Simulation summary

HSE06-D3(BJ)//r2SCAN+rVV10 with a CCSD(T) cluster correction run on amorphous SiO2 with 4.1 Si-CH3 per nm², etch step (*O)2Si(CH3)2 + HF(g) + NH3(g) → (*O)SiF(CH3)2 + *OH + NH3(g) (HF breaking the Si-O back bond, with NH3 as the proton's relay), at the Si that starts bonded to O at 1.64, O at 1.65, C at 1.84 and C at 1.85 Å, whose 1.64 Å bond breaks, 1.45 nm² cell (remark: not checked against measurements; one patch of a glass that a learned potential made; one site of one small amorphous model) finished: pre-reaction coadsorption energy of the two molecules (negative values indicate binding) = -1.08 eV